DFT results

* InGaZnO₄ in a low-density amorphous state at 5.53 g/cm³, O atom (bonded to 2 Ga and 1 Zn; 3.17 Å from the defect) (the higher in coupling of 2 such) at an O vacancy (charge +2; the missing O was bonded to 1 In and 2 Ga; nearest metals In at 2.3 Å, Ga at 2.5 Å, Zn at 2.9 Å, Ga at 3.1 Å and Ga at 3.5 Å): LAK on r2SCAN geometries (remark: such values missed their lab check; a learned potential made the glass) quadrupole coupling C_Q of ¹⁷O 5.22 MHz